PET-OMAD-S (machine-learned potential) predicts that AuInGa4Se8 (#111) has an elastic stiffness constant C44 of 24.38 GPa, a ν_H of 0.268, a polycrystalline P-wave velocity of 3.342 km/s, a transverse elastic wave velocity in the polycrystal of 1.881 km/s and a Debye temperature from elastic wave velocities of 214.3 K.

r²SCAN gives TlNiScF6 (#149) an elastic stiffness constant C44 of 13.77 GPa, a max. atomic spin moment m_s of 1.756 Bohr magnetons, a ν_H of 0.348, a polycrystalline P-wave velocity of 3.584 km/s, a transverse elastic wave velocity in the polycrystal of 1.732 km/s and a Debye temperature from elastic wave velocities of 226.1 K.

MACE-MPA-0 (machine-learned potential) predicts that Pt2Ag3 (#139) has an elastic stiffness constant C44 of 52.01 GPa, a ν_H of 0.349, a polycrystalline P-wave velocity of 3.591 km/s, a transverse elastic wave velocity in the polycrystal of 1.728 km/s and a Debye temperature from elastic wave velocities of 225.8 K.

PBEsol gives NiCo2TiO6 (#146) an elastic stiffness constant C44 of 111.5 GPa, a ν_H of 0.332, a polycrystalline P-wave velocity of 7.917 km/s, a transverse elastic wave velocity in the polycrystal of 3.971 km/s and a Debye temperature from elastic wave velocities of 637.5 K.